Simulation summary

CdSe (space group R3m, no. 160) | r2SCAN+D4 (remark: doubtful) | mean high-frequency relative permittivity 6.478 | directionally averaged long-wavelength refractive index 2.545 [measured: CdSe (P63mc): electronic permittivity 6.2, refractive index 2.6 (300 K, near the band gap, on its long-wavelength side)]
Rb2CaCl2Br2 (space group I4/mmm, no. 139) | r2SCAN meta-GGA | mean high-frequency relative permittivity 2.525 | directionally averaged long-wavelength refractive index 1.589 | linear birefringence (e-ray index minus o-ray index) 0.015
Rb3K3Te2F2 (space group Fmmm, no. 69) | DFT (PBEsol) | mean high-frequency relative permittivity 3.777 | directionally averaged long-wavelength refractive index 1.943
Rb2Mg3SiAs4 (space group C222, no. 21) | DFT (PBEsol) (remark: doubtful) | mean high-frequency relative permittivity 7.529 | directionally averaged long-wavelength refractive index 2.744
Cd2HgZnS4 (space group Pmm2, no. 25) | DFT (PBEsol) (remark: doubtful) | mean high-frequency relative permittivity 7.415 | directionally averaged long-wavelength refractive index 2.723
Rb2Li2ZrTe4 (space group C222) | DFT (PBEsol) | mean high-frequency relative permittivity 5.124 | directionally averaged long-wavelength refractive index 2.264
RbScTe2 (space group P6_3/mmc, no. 194) | EV93 | mean high-frequency relative permittivity 7.253 | directionally averaged long-wavelength refractive index 2.693
YSc2InN4 (space group P-42m, no. 111) | r2SCAN meta-GGA | mean high-frequency relative permittivity 6.201 | directionally averaged long-wavelength refractive index 2.490 | linear birefringence (e-ray index minus o-ray index) 0.017
BaO4IBr (space group Aea2, no. 41) | r2SCAN meta-GGA | mean high-frequency relative permittivity 3.471 | directionally averaged long-wavelength refractive index 1.863
K3AlGa2Sb3H3 (space group Cm, no. 8) | r2SCAN+D4 | mean high-frequency relative permittivity 7.069 | directionally averaged long-wavelength refractive index 2.659
LiZrPdIn (space group F-43m, no. 216) | DFT (PBEsol) (remark: doubtful) | mean high-frequency relative permittivity 21.58 | average κL at room temperature 10.54 W/(m K) | mean phonon thermal conductivity κph at room temperature, excluding phonon-isotope scattering 11.14 W/(m K) | directionally averaged long-wavelength refractive index 4.645
RbIn4I5 (space group I4/m, no. 87) | SG4 | mean high-frequency relative permittivity 6.038 | directionally averaged long-wavelength refractive index 2.457